Computed values

Within r2SCAN+rVV10, a surface N atom (bonded to 4 Ta, and to C of the adsorbate; 0.3 Å above the adsorbate-free surface's top heavy atom) beside intact adsorbed acetic acid on bare, distorted (100) surface of cubic TaN (areal coverage of 0.65 per square nanometer) (remark: the thin slab distorts; the surface is metastable, as it has a lower form; at best metastable, as a reacted form is lower) is found to have a N-Ta bond length (min) of 2.22 Å, a largest bonded N–Ta distance of 2.27 Å and a substrate–adsorbate bond distance d(N–C) of 1.47 Å.